formula, system, functional, remark, result
Si(111) whose top-layer Si atoms each carry one Cl, "etch step (*Si)3SiCl + H2O(g) + H2O(g) → (*Si)3Si(OH) + HCl(g) + H2O(g) (H2O replacing Cl, with a second H2O as the proton's relay), surface unit cell of 1.15 nm²", HSE06-D3(BJ)//r²SCAN+rVV10, r2SCAN+rVV10 missed its lab check on barriers, "activation energy Ea, referenced to the adsorbed state 0.95 eV; TS energy relative to separated reactants 0.51 eV; reverse barrier from the adsorbed products 0.95 eV; effective activation energy Ea,eff (largest uphill climb from any state to a later one, desorption included) 1.02 eV"
a-SiO2 surface with OH coverage of 4.1 nm⁻², "etch step (*O)2SiCl2 + HCl(g) → (*O)SiCl3 + *OH (HCl breaking the Si-O back bond; once the site has reacted with 1 HCl), cleavage of the 1.61 Å bond of the Si initially coordinated by O at 1.60 and 1.61 Å and Cl at 2.03 and 2.04 Å, cell area 1.45 nm²", RPBE//r²SCAN+rVV10, "r2SCAN+rVV10 missed its lab check on barriers; one patch of a glass that a learned potential made; one site of one small amorphous model; the surface is metastable, as it has a lower form", forward barrier from the adsorbed state 1.50 eV; barrier height relative to the separated reactants 1.49 eV; reverse barrier height 1.56 eV